First-principles data

Q: What does r2SCAN on HSE06 geometries give for a Cr-on-Zn substitution in wurtzite zinc monoxide (charge +1, spin 3/2, about Cs symmetry, nucleus: Zn with 4 O at 1.95 to 1.99 Å, 3.32 Å from the atom with the most spin, mean of 2 alike)?
A: The quadrupole coupling eQVzz/h of ⁶⁷Zn is 8.71 MHz and the net spin on the atom (in its Voronoi cell) is 0.009 electrons.